With r²SCAN+rVV10, we obtain for tetragonal CaSnTeSe (space group P4/mmm, tetragonal) a formation energy of -1.2 eV per atom. Calculations on BaCaTe2 (space group Fd-3m) with r²SCAN+rVV10 yield a shear modulus of 22 GPa and a Young's modulus of 54 GPa.